{"formula": "α-Al2O3", "sg": "R-3c", "case": "Ge on Al's site next to Zr on Al's site, charge +1, spin 1/2, about C3 symmetry, nucleus: Al with 6 O at 1.83 to 1.98 Å, 3.41 Å from the atom with the most spin, mean of 3 alike", "xc": "PBEsol on HSE06 geometries", "remark": "this charge is never the stable one", "²⁷Al nuclear quadrupole coupling constant (NQCC) [MHz]": 2.74, "spin density integrated over the atom's Voronoi cell [electrons]": 0.002}
{"formula": "w-AlN", "case": "Ca_Al-Mg_Al associate, charge +1, spin 3/2, about Cs symmetry, nucleus: Al with 4 N at 1.85 to 1.95 Å, 4.08 Å from the atom with the most spin, mean of 2 alike", "xc": "PBEsol on HSE06 geometries", "remark": "a state with opposed spins is lower; the ground state is unsure", "²⁷Al nuclear quadrupole coupling constant (NQCC) [MHz]": 9.28, "spin density integrated over the atom's Voronoi cell [electrons]": 0.002}
{"formula": "HfZrO4", "sg": "Pc", "case": "Al on Zr's site next to interstitial H, polar orthorhombic phase, Hf and Zr in alternate (001) planes, charge -1, spin 1/2, about C1 symmetry, nucleus: Al with 6 O at 1.88 to 2.04 Å, part of the defect, 3.91 Å from the atom with the most spin", "xc": "DFT-HSE06", "remark": "this charge is never the stable one", "²⁷Al nuclear quadrupole coupling constant (NQCC) [MHz]": 3.18, "EFG asymmetry (Vxx − Vyy)/Vzz": 0.60, "spin density integrated over the atom's Voronoi cell [electrons]": 0.000}